the product complex of the gas-phase abstraction TiF4 + SiH3 → TiF3 + SiH3F, doublet by ωB97X-D3(BJ) => Ti–F separation for the bond that undergoes scission in the reaction 2.12 Å, MBO(Ti–F) for the bond broken during the reaction 0.23, Si-F internuclear distance for the bond formed in going from reactants to products 1.68 Å, Mayer bond order of the Si–F bond formed in the reaction 0.77
gaseous TiF(NMe2)⁺, doublet, cation of: (dimethylamido)fluorotitanium by ωB97X-D3(BJ) => Ti–F distance 1.754 Å, Ti–N distance 1.808 Å, F–Ti–N valence angle 130 degrees
the transition state of the gas-phase ligand exchange TiF4 + Al(CH3)3 → Ti(CH3)F3 + Al(CH3)2F, singlet path, step 2 of 2 by ωB97X-D3(BJ) => Ti–F separation for the bond that undergoes scission in the reaction 2.23 Å, MBO(Ti–F) for the bond broken during the reaction 0.23, Al–C separation for the bond that undergoes scission in the reaction 3.28 Å, MBO(Al–C) for the bond broken during the reaction 0.05, Ti-C internuclear distance for the bond formed in going from reactants to products 2.07 Å, Mayer bond order of the Ti–C bond formed in the reaction 1.11
the gas-phase abstraction TiF4 + SiH3 → TiF3 + SiH3F by ωB97X-D3(BJ) => first reactant's reacting Ti–F bond length 1.74 Å, MBO(Ti–F) for the reacting bond in the first reactant 0.98, Hirshfeld atomic charge on titanium in reactant 1 0.84 e
vapor-phase conversion of TiF$_4$ and SiCl$_3$ into TiF$_3$ and SiCl$_3$F by an abstraction mechanism by ωB97X-D3(BJ) => first reactant's reacting Ti–F bond length 1.74 Å, MBO(Ti–F) for the reacting bond in the first reactant 0.98, Hirshfeld atomic charge on titanium in reactant 1 0.84 e
gaseous TiF(NH3)⁺, triplet, cation of: amminefluorotitanium by ωB97X-D3(BJ) => Ti–F distance 1.778 Å, Ti–N distance 2.234 Å, F–Ti–N valence angle 109 degrees
the product complex of the gas-phase ligand exchange NbF5 + TiCl4 → NbClF4 + TiCl3F, singlet by ωB97X-D3(BJ) => Ti-F internuclear distance for the bond formed in going from reactants to products 1.93 Å, Mayer bond order of the Ti–F bond formed in the reaction 0.48
the transition state of the gas-phase ligand exchange IrF6 + TiCl4 → IrClF5 + TiCl3F, quartet path by ωB97X-D3(BJ) => Ti-F distance (forming bond) 1.77 Å, MBO of the forming Ti–F bond 0.91
gaseous TiF3(NH2)⁺, doublet, cation of: amidotrifluorotitanium by ωB97X-D3(BJ) => distance between the central Ti atom and a coordinating F atom 1.709 Å, Ti–N distance 2.121 Å, smallest F–Ti–F valence angle 114 degrees, ∠(F–Ti–F)_max 115 degrees, smallest angle between Ti–F and Ti–N bonds at the same Ti atom 104 degrees, largest F–Ti–N bond angle 105 degrees